First-principles data

Formula & Symmetry & System & Functional & Remark & γ_surf [J/m²] \\
\hline
hexagonal Nb4C2SiGe (11-20) & P-6m2 & 4.8 Å film & PBEsol & - & 2.58 \\
orthorhombic Nb3WMo8 (001) & Immm & 9.5 Å film & MACE-MPA-0 (machine-learned potential) & - & 3.49 \\
tetragonal LaNiCuAl2 (100) & P4/nmm & 4.2 Å film & SevenNet-0 (machine-learned potential) & - & 1.13 \\
Mo2AsS2 & P21/m & (010) surface, 9.5 Å film & PBEsol & - & 1.42 \\
monoclinic PtPd4Bi (100) & C2/m & 9.3 Å film & HSE06 & doubtful: it includes the strain energy of another functional's geometry & 1.06 \\
tetragonal NbZnGa (100) & P4/nmm & 9.2 Å film & WC & doubtful: it includes the strain energy of another functional's geometry & 2.13 \\
tetragonal IrRh3 (100) & I4/mmm & 3.8 Å film & rev-vdW-DF2 & doubtful: it includes the strain energy of another functional's geometry & 2.91 \\
rhombohedral CdZn2S2Se (11-20) & R3m & 7.9 Å film & LDA & doubtful: it includes the strain energy of another functional's geometry & 0.40 \\
tetragonal MgRuGa (110) & I4mm & 9.0 Å film & r2SCAN & - & 1.56 \\
orthorhombic ordered Ba0.75Sr0.25 (001) & Cmcm & 3.4 Å film & HSE12s & doubtful: it includes the strain energy of another functional's geometry & 0.35 \\
Zr3Zn4In2 & C2/m & (110) surface, 7.9 Å film & MACE-MPA-0 (machine-learned potential) & - & 1.41 \\
rhombohedral RbLi2YCl6 (11-20) & R-3 & 6.5 Å film & r2SCAN+rVV10 & - & 0.29 \\
orthorhombic Ag2GeSSe2 (100) & Cmc21 & 18.2 Å film & PET-OMat-S (machine-learned potential) & - & 0.08 \\
α-BaCu2S2 (001) & - & 5.1 Å film & LDA & doubtful: it includes the strain energy of another functional's geometry & 0.88 \\
trigonal SrCaCu2P2 (11-20) & P-3m1 & 4.0 Å film & N12 & doubtful: it includes the strain energy of another functional's geometry & 0.94 \\
rhombohedral Nb3PdS6 (11-20) & R-3 & 5.8 Å film & HSE06 & doubtful: it includes the strain energy of another functional's geometry & 0.38 \\
hexagonal Ca3Pd2In3Ge (10-10) & P-62m & 19.7 Å film & SevenNet-0 (machine-learned potential) & - & 0.62 \\
rhombohedral WPd4 (10-11) & R-3m & 4.8 Å film & r2SCAN & - & 1.92 \\
orthorhombic InGaSSe (100) & Pmn21 & 9.7 Å film & PET-MAD-S 1.6+D3(BJ) (machine-learned potential) & - & 0.73 \\
tetragonal AuAg2In (100) & I4/mmm & 4.1 Å film & TM & doubtful: it includes the strain energy of another functional's geometry & 1.16 \\
TiTa2Nb2 & C2/m & (110) surface, 13.0 Å film & r2SCAN+SOC & - & 2.55 \\
Ru2Ir2Co & R3m & (11-20) surface, 9.3 Å film & r2SCAN & doubtful & 2.95 \\
monoclinic AuZn5 (100) & P21/m & 7.7 Å film & MACE-MPA-0 (machine-learned potential) & doubtful & 0.84 \\
tetragonal Pt3Cu4 (100) & I4/mmm & 4.1 Å film & BEEF-vdW & doubtful: it includes the strain energy of another functional's geometry & 1.65 \\
SnTe5 & P2/m & (100) surface, 21.9 Å film & r2SCAN & - & 0.26 \\
orthorhombic Zr3As2 (100) & Pnma & 10.5 Å film & PBEsol & - & 1.71 \\
r-TiAl2 (001) & - & 18.1 Å film & EAM (force field) & - & 1.09 \\
rhombohedral AuCrTe2 (10-10) & R-3m & 10.3 Å film & r2SCAN & - & 0.55 \\
tetragonal Ga2GeTe (110) & I-42d & 8.4 Å film & r2SCAN+rVV10 & doubtful: it includes the strain energy of another functional's geometry & 0.72 \\
rhombohedral CdHg2Zn2Se5 (11-20) & R3m & 8.4 Å film & Stillinger-Weber (force field) & - & 0.70 \\
monoclinic YAgSnTe3 (001) & P21/m & 9.4 Å film & vdW-DF2 & doubtful: it includes the strain energy of another functional's geometry & 0.20 \\
trigonal RbKCd2As2 (11-20) & P-3m1 & 4.5 Å film & r2SCAN & - & 0.40 \\